| Crystal | Space group | Theory | Result |
|---|---|---|---|
| CdBi2S4 | C2/m | HSE06 | calculated band gap Eg 1.98 eV |
| RuNaO3 | Fd-3m | r²SCAN | calculated min. direct gap 0.51 eV |
| K3NiO6 | C2/c | r²SCAN | maximum on-site magnetic moment 0.67 μ_B; μ_0M_s 0.19 T; energy by which FM order is favored over the best competing order 3 meV per magnetic atom |
| V2UO6 | P-31m | r2SCAN+U | calculated band gap Eg 0.28 eV |